According to MACE-MPA-0 (machine-learned potential), YScB4 (space group No. 47) has a mixing enthalpy with respect to P6/mmm ScB2 and P6/mmm YB2 of 36.38 meV per atom.